Simulation summary

- monoclinic barium lanthanum tantalum oxide (Ba2LaTaO6) (#12), La on the Ba site, under the most favorable growth conditions for the defect: r2SCAN with HSE06 band edges (remark: further charges may be stable) defect formation energy with E_F halfway between the VBM and CBM -0.79 eV
- Mn3FeSi4 (R3): r2SCAN + spin-orbit coupling Mn orbital moment for magnetization along the c axis 0.030 μ_B, Fe orbital moment for magnetization along the c axis 0.053 μ_B, orbital moment of Mn for a-axis magnetisation 0.027 μ_B, orbital moment of Fe for a-axis magnetisation 0.040 μ_B
- monoclinic Sb2Te5 (#12), n-type carriers: r2SCAN + spin-orbit coupling (remark: The undoped crystal's own electrons and holes change the coefficient by 10 μV/K or more up to 10¹⁹ per cm³ at 600 K and up to 10¹⁹ at 900 K, and the second set's often at heavier doping and lower temperature too. Those values hang on the gap, and on giving electrons and holes the same relaxation time. r2SCAN usually makes a gap too narrow. HSE06 gives these bands a gap of 0.49 eV) largest ratio of power factor to scattering time at 600 K 30 ×10¹⁰ W/(m K² s), largest ratio of power factor to scattering time at 900 K 51 ×10¹⁰ W/(m K² s)
- tetragonal titanium niobium oxide (TiNbO4) (#119): r2SCAN+U n(Ti 3d) per atom summed over filled states 2.0, E_F-referenced center of mass of the occupied Ti 3d partial DOS -4.55 eV, n(Nb 4d) per atom summed over filled states 2.6, E_F-referenced center of mass of the occupied Nb 4d partial DOS -6.68 eV, n(O 2p) per atom summed over filled states 4.9, E_F-referenced center of mass of the occupied O 2p partial DOS -5.63 eV
- AmPt6B2 (P6/mmm): r2SCAN V_zz at the Pt nucleus 18.2 ×10²¹ V/m², (V_xx − V_yy)/V_zz at the Pt site 0.03, V_zz at the B nucleus -0.14 ×10²¹ V/m², (V_xx − V_yy)/V_zz at the B site 0.05, B quadrupolar coupling magnitude 0.142 MHz, maximum boron nuclear quadrupole resonance (NQR) frequency 0.071 MHz
- orthorhombic calcium bismuth tantalate, Ca on the Bi site: r2SCAN with HSE06 band edges unpaired-spin count for q = +2 1, unpaired-spin count for q = +1 0.00, unpaired-spin count for q = -1 0.00
- K3FeO3 (C2/m): r2SCAN + spin-orbit coupling orbital contribution to the Fe magnetic moment with spins oriented along [1 0 −0.52] 0.017 μ_B, orbital contribution to the Fe magnetic moment with spins oriented along [0.56 0 1] 0.017 μ_B
- hexagonal intermetallic Fe3Ni13 (#187): r2SCAN + spin-orbit coupling magnetocrystalline anisotropy constant 0.17 MJ/m³, magnetocrystalline anisotropy (MCA) 0.012 meV per magnetic atom, μ₀H_K 0.35 T, magnetic hardness parameter κ 0.37, theoretical limit of the magnetic energy product (BH)_max 251 kJ/m³
- R-3m KHoS2(10-14) on Fm-3m PbS(110): r2SCAN+rVV10 with HSE06 band edges (remark: 4f levels left out; this method missed its lab check) conduction-band edge of the film above that of the substrate 1.76 eV
- tetragonal intermetallic YMn4Fe8 (#139): r2SCAN + spin-orbit coupling Mn orbital moment for magnetization along the c axis 0.012 μ_B, orbital moment of Mn for a-axis magnetisation 0.007 μ_B
- CeBr2 (R3m): r2SCAN+rVV10 shifted to the HSE06 gap calculated absorption threshold measured from the band-gap energy 0.45 eV, photon energy at which the direct absorption coefficient reaches 10 μm⁻¹ 1.72 eV, linear absorption coefficient (direct transitions, 589 nm) 21 per μm, photovoltaic efficiency limit of a 0.5 μm film from direct optical transitions 19.9 %
- tetragonal intermetallic SrMg8Ir4 (#139), 193Ir Mössbauer spectrum: r2SCAN quadrupole splitting (QS) at the Ir site -6.39 mm/s, V_zz at the Ir nucleus -41.1 ×10²¹ V/m², (V_xx − V_yy)/V_zz at the Ir site 0.23